[r2SCAN] Ni2HfYAs2 [P6_3/mmc, #194]: colour CIELAB (L*) = 71, colour CIELAB (a*) = 1, colour CIELAB (b*) = 0.00, colour CIELAB (C*) = 1